Simulation summary

The band of the Hf-O stretch of OH bonded to Hf (mixed with the bend of OH bonded to Hf; the lower in wavenumber of 2 such; one mode per cell) at the reacting site before the step Hf-O-H* + SiMe3(NMe2) → Hf-O-SiMe3* + HNMe2 (earlier: HfCl4 binds at O-H and loses Cl as HCl, then H2O replaces the grafted group's Cl with OH, releasing HCl (three times)) on OH-terminated α-cristobalite SiO$_{2}$(101) with 4.9 single Si-OH groups per nm² (1.6 nm² supercell) was studied in DFT-PBEsol (remark: such values missed their lab check in r2SCAN+rVV10; less sure, as it couples to atoms that were held), where its harmonic frequency ω equals 618 cm-1.
Within rev-vdW-DF2, the band of the Ge-H stretch of GeH2 bonded to Ge (the lower in wavenumber of 2 such; one mode per cell) at the reacting site after the step Ge2H6(g) → Ge2H5* + H* (at the two atoms of one dimer (bare Si and bare Ge)) on clean Si(001)-2×1 (2.4 nm² cell) (remark: the product may have lower forms) is found to have a harmonic frequency ω of 1963 cm-1.